At the transition-state theory on rev-vdW-DF2//r2SCAN+rVV10 level, the etch step (*O)3HfF + HCl(g) → (*O)2HfClF···*OH (HCl adding across the Hf-O back bond; Hf in place of the reacting Si atom) on (101) surface of α-cristobalite SiO2 with a single-silanol density of 4.9 nm⁻² (cell area 1.63 nm²) (remark: r2SCAN+rVV10 missed its lab check on barriers; a lower adsorbed state, with the proton already passed, may exist) shows a log10(k/s⁻¹) for barrier crossing from the adsorbed state at 25 °C of 8.8, a log10(k/s⁻¹) for barrier crossing from the adsorbed state at 250 °C of 10.2 and a log10(k/s⁻¹) for barrier crossing from the adsorbed state at 600 °C of 10.9.